Computed values

When Li in an interstitial position (Liᵢ) in B₄C (boron carbide) [Cm, no. 8] is calculated with DFT-HSE06, the d_min(Li–C), q = +1 is 1.96 Å.